r²SCAN predicts that Zr5Ge3Te (Cmcm) has an incompressibility of 124 GPa.

r²SCAN+rVV10 predicts that scandium monotelluride (No. 194) has a ΔH_f of -1.32 eV per atom.